Computed values

crystal  symmetry  system  theory  remark  ionization potential [eV]
LiCa₂InGe₂  Pnma, No. 62  (100) surface plane, LiCa-terminated, with CaIn beneath, from the bulk band edges  DFT (r2SCAN)  -  2.19
ferric niobate  C2/m, No. 12  (010) surface plane, terminated by a half-occupied layer of FeNbO₄, with FeNbO₄ beneath, from the bulk band edges  hybrid DFT (HSE06)  -  7.68
MgZn3Se4  I-42m  (110) surface, ending in Zn2Se2 over MgZnSe2, from the bulk band edges  hybrid DFT (HSE06)  -  6.59
BaNiPdO4  Imma  (101) surface, ending in half a plane of Ni over Ba, from the bulk band edges  hybrid DFT (HSE06)  -  2.64
Ga₂GeO₅  Pnnm, No. 58  (101) surface plane, O-terminated, with O and GaGe beneath, from the bulk band edges  hybrid DFT (HSE06)  -  8.93
PdAu₂F₈  P2₁/c, No. 14  (101̄) surface plane, F-terminated, with AuF₂ (out of AuF₃), F (out of AuF₃) and Pd beneath, from the bulk band edges  DFT (r2SCAN)  -  8.21
Ba4TiAs4  P-43n  (210) surface, ending in As (out of Ba5As2) over Ba, As, Ba (out of Ba5As), Ti, 4 Ba (out of Ba5As) and As, from the bulk band edges  r²SCAN+rVV10  -  3.38
MnSnGeO₆  P4₂nm, No. 102  (101) surface plane, O-terminated, with MnO beneath, from the bulk band edges  r²SCAN+U  -  7.69
HfZrO4  I41md  (211) surface, ending in O over Hf, O, O and Zr, from the bulk band edges  hybrid DFT (HSE06)  -  7.61
Ag₂CdZn₃Ga₂S₈  P1, No. 1  (010) surface plane, CdZnS₂-terminated, with GaS beneath, from the bulk band edges  hybrid DFT (HSE06)  -  6.65
VS₃  P2₁/m, No. 11  (103̄) surface plane, terminated by S (out of VS), with S, S, V (out of VS) and VS beneath, from the bulk band edges  hybrid DFT (HSE06)  -  5.82
Ba₃Tb₂O₅Cl₂  I4/mmm, No. 139  (001) surface plane, Cl-terminated, with Ba beneath, from the bulk band edges  hybrid DFT (HSE06)  4f levels left out  6.46